RuNi2Pt2Pd (I-4m2) by PBEsol => mixing energy relative to RuPt4Pd and RuNi4Pd in the P4/mmm structure -35.16 meV atom⁻¹, ν_VRH 0.328, longitudinal wave velocity of the polycrystalline aggregate 5.128 km s⁻¹, shear sound speed (polycrystalline) 2.593 km s⁻¹, θ_D from the mean sound velocity 366.3 K